{"compound": "Y₄AuCu₂Zn intermetallic", "space_group": "R3̄m", "system": "(101̄0) surface, 7.1 Å slab", "method": "LDA", "electronic density of states near the Fermi level (within about 0.2 eV) [states/eV per atom]": 0.977}
{"compound": "Ta₅Rh intermetallic", "space_group": "Cmmm", "method": "r²SCAN", "electronic density of states near the Fermi level (within about 0.2 eV) [states/eV per atom]": 0.675}
{"compound": "ordered Hf₁.₅Ti₀.₅Pd(110)", "space_group": "P4mm", "system": "4.6 Å slab", "method": "PBEsol", "electronic density of states near the Fermi level (within about 0.2 eV) [states/eV per atom]": 1.145}
{"compound": "TiVC", "space_group": "R3m", "system": "(11-20) surface, 6.0 Å film", "method": "r²SCAN", "electronic density of states near the Fermi level (within about 0.2 eV) [states/eV per atom]": 0.700}